Calculated properties

formula & symmetry & method & calculated density [g cm⁻³] & E_hull (compound itself excluded from the hull) [meV per atom] & atomization energy per atom [eV/atom] \\
\hline
NaGaTi2O6 & No. 25 & r2SCAN & 3.71 & 53 & 5.82 \\